Within RPBE, an isolated W adatom at a close-packed step edge of Nb(110) (remark: the same calculation in r2SCAN+rVV10 missed its lab check on metal adatoms; the adatom is metastable, as it's lower once it enters or rearranges the surface; the slab's magnetism may be an artefact) is found to have a step-foot adsorption energy, E_ads = E(slab+atom) − E(slab) − E(atom) of -6.490 eV.

a single Hf adatom at a close-packed step of Au(100) was studied in DFT-PBEsol (remark: the same calculation in r2SCAN+rVV10 missed its lab check on metal adatoms; the adatom is metastable, as it's lower once it enters or rearranges the surface), where its step-foot adsorption energy, E_ads = E(slab+atom) − E(slab) − E(atom) equals -6.948 eV.

a single Mo adatom at a B step (with a triangular microfacet) of Ag(111) was studied in RPBE (remark: the same calculation in r2SCAN+rVV10 missed its lab check on metal adatoms; the adatom is metastable, as it's lower once it enters or rearranges the surface), where its step-foot adsorption energy, E_ads = E(slab+atom) − E(slab) − E(atom) equals -2.033 eV.

Within r2SCAN+rVV10, an isolated Sb adatom at a close-packed step edge of Ni(100) (remark: not checked against measurements) is found to have a step-foot adsorption energy, E_ads = E(slab+atom) − E(slab) − E(atom) of -5.041 eV.

an isolated Mo adatom at a close-packed step edge of Pd(100) was studied in RPBE (remark: the same calculation in r2SCAN+rVV10 missed its lab check on metal adatoms; the adatom is metastable, as it's lower once it enters or rearranges the surface; the slab's magnetism may be an artefact), where its step-foot adsorption energy, E_ads = E(slab+atom) − E(slab) − E(atom) equals -4.634 eV.

an isolated Cr adatom at a close-packed step edge of Cu(100) was studied in DFT-PBEsol (remark: the same calculation in r2SCAN+rVV10 missed its lab check on metal adatoms), where its step-foot adsorption energy, E_ads = E(slab+atom) − E(slab) − E(atom) equals -3.227 eV.

Within RPBE, an individual Sb adatom at the Ru(0001) B-step with triangular microfacets (remark: not checked against measurements) is found to have a step-foot adsorption energy, E_ads = E(slab+atom) − E(slab) − E(atom) of -4.428 eV.

an individual Cu adatom at the Re(0001) B-step with triangular microfacets was studied in r2SCAN+rVV10 (remark: this method missed its lab check on metal adatoms), where its step-foot adsorption energy, E_ads = E(slab+atom) − E(slab) − E(atom) equals -4.146 eV.